## substrate-free ZrO2 film 5 cation layers thick, cut parallel to the (010) plane of the non-polar Pbcn crystal, indexed with a = 5.0 Å, b = 5.6 Å, c = 5.2 Å, no adsorbates
LDA on r2SCAN+rVV10 geometries results
remark: not checked against measurements; the Pbcn crystal isn't quite a minimum; it may have no barrier to the lower form; only metastable
surface energy (mean of both faces): 2.6 J/m^2
energy with respect to the bulk monoclinic (P21/c) phase: 1055.6 meV per cation
magnitude of the vacuum-level step across the film: 0.03 eV

## slab model of the monoclinic Hf0.5Zr0.5O2 (010) surface (P21/c, free-standing, 6 cation layers), Hf/Zr in alternate layers, double-sided adsorption, 1 HF per side, cell area 27 Å²
r2SCAN+rVV10 results
remark: not checked against measurements
surface energy (mean of both faces, relative to the crystal and free HF at 0 K): 0.5 J/m^2
energy above the monoclinic bulk (space group P21/c), with HF referenced to the free molecule at 0 K: 129.8 meV per cation
ΔE_ads per HF vs. the bare slab (exothermic if negative): -2.019 eV

## antipolar Pbca HfO2 (010) slab in vacuum (4 cation layers), indexed with a = 10.0 Å, b = 5.2 Å, c = 5.0 Å, no adsorbates
r2SCAN on r2SCAN+rVV10 geometries results
remark: not checked against measurements; it may have no barrier to the lower form; only metastable
surface energy (mean of both faces): 1.9 J/m^2
energy with respect to the bulk monoclinic (P21/c) phase: 794.5 meV per cation
magnitude of the vacuum-level step across the film: 0.00 eV

## VSi2 (11-21) [P6_222], outer planes as cut: VSi2/Si/VSi/VSi2 at depths of 0.0/0.3/0.4/1.8 Å
rev-vdW-DF2 results
remark: not checked against measurements
surface energy: 2.7 J/m^2